[rev-vdW-DF2] 1T-hafnium(IV) selenide [P-3m1], atomically thin sheet, 1L: ionization potential (IP) = 5.7 eV
[PBE+D3(BJ)] monoclinic SnPtS2Se2 [P2/m], atomically thin sheet, number of layers: 2: ionization potential (IP) = 5.6 eV